Simulation summary

crystal	case	functional	shortest distance from the molecule's Mo to the surface's W [Å]	shortest distance from the molecule's Cl to the surface's W [Å]	height of the precursor's Mo above the undisturbed layer's top heavy atom [Å]	net Bader charge of the adsorbed molecule [e]
clean W(110) surface	MoCl5 adsorbed on a full inhibitor layer of benzotriazole (bound by benzotriazole → C6H5N3*; 2.0 per nm²), less one molecule per cell,, surface cell area 1.48 nm²	r2SCAN+rVV10	2.66	2.44	0.0	-1.79